First-principles data

We ran RPBE on palladium at the Σ5 (210)[001] symmetric tilt grain boundary in bcc molybdenum (solute concentration at the boundary of 1 atom/0.89 nm²) (remark: the same calculation in r2SCAN missed its lab check) and found that its minimum segregation energy over all sites, relative to a substitutional site in bulk Mo (negative if bound) is -1.03 eV.